In experiments on SiO2 (phase not stated), the mean surface energy is 0.3 J/m². The (100) surface of alpha-cristobalite SiO2 (P41212) (5.0 Å film) was studied in PBEsol, where its surface energy σ equals 0.69 J/m2.

The (11-20) surface of MgCdSe2 (R3m) (8.5 Å film) was studied in WC (remark: doubtful: it includes the strain energy of another functional's geometry), where its surface energy σ equals 0.40 J/m2.